First-principles data

Q: What does r²SCAN+rVV10 give for NdCl3·6H2O (#13)?
A: The average QTAIM charge of Nd is 2.34 e, the average QTAIM charge of O is -1.25 e, the average QTAIM charge of H is 0.62 e and the average QTAIM charge of Cl is -0.74 e.

Task: estimate the r²SCAN+rVV10 result for the 121Sb Mössbauer spectrum of ZrSb (P63/mmc).
Answer: mean IS (vs. InSb) 1.63 mm/s

Q: What does r²SCAN+rVV10 shifted to the HSE06 gap give for Cs4HfTe4 (#121)?
A: The direct absorption edge (α = 1 μm⁻¹) is 3.11 eV, the calculated absorption threshold measured from the band-gap energy is 0.02 eV, the direct absorption edge (α = 10 μm⁻¹) is 3.38 eV, the direct absorption coefficient at 589 nm is 0.00 per μm and the theoretical maximum power conversion efficiency of a 0.5 μm thick solar cell from direct absorption is 3.3 %.

Q: What does DFT-r2SCAN give for Pd8PtAl2 (C2/m)?
A: The ρ × λ (worst axis) is 19.9 ×10⁻¹⁶ Ω m².